Computed values

| crystal | symmetry | method | result |
|---|---|---|---|
| ordered Sn0.5Si2.5C | Pmm2 | PET-OMAD-S (machine-learned potential) | shear modulus (VRH average) 51.22 GPa; Young's modulus (Voigt–Reuss–Hill average) 132.9 GPa; Hill-averaged Poisson ratio 0.297; polycrystalline P-wave velocity 6.623 km/s; shear sound speed (polycrystalline) 3.557 km/s; Debye temperature derived from elastic moduli 484.7 K |
| Mo5Nb | Cmmm | PET-OMat-S (machine-learned potential) | shear modulus (VRH average) 99.24 GPa; Young's modulus (Voigt–Reuss–Hill average) 261.1 GPa; Hill-averaged Poisson ratio 0.315; polycrystalline P-wave velocity 6.125 km/s; shear sound speed (polycrystalline) 3.181 km/s; Debye temperature derived from elastic moduli 419.2 K |
| Fe5Si | Cmmm | PET-OMat-S (machine-learned potential) | shear modulus (VRH average) 79.43 GPa; Young's modulus (Voigt–Reuss–Hill average) 203.3 GPa; Hill-averaged Poisson ratio 0.279; polycrystalline P-wave velocity 5.836 km/s; shear sound speed (polycrystalline) 3.229 km/s; Debye temperature derived from elastic moduli 479.2 K |
| AgCu2Sb | P4/mmm | PET-OMat-S (machine-learned potential) | shear modulus (VRH average) 23.76 GPa; Young's modulus (Voigt–Reuss–Hill average) 65.77 GPa; elastic tensor component C11 133.6 GPa; elastic tensor component C12 75.84 GPa; elastic tensor component C13 78.57 GPa; elastic tensor component C33 118.3 GPa |